Q: What does r²SCAN give for Cu2InAlSe2S2 [C2]?
A: The crystal density is 4.79 g/cm³, the energy above the convex hull of competing phases is 46 meV atom⁻¹ and the atomization energy per atom is 3.81 eV per atom.